compound  symmetry  theory  remark  formation energy [eV per atom]
Ni2Co2Mn  No. 12  r2SCAN  doubtful  0.0